Compound  Symmetry  Case  Method  Computed E_gap [eV]
Ga2MgGeN4  I-4  +3% (110) biaxial strain, out-of-plane dimension fixed  PBE0@PBE  3.28
KLiSe2  P63/mmc  -  HSE  1.24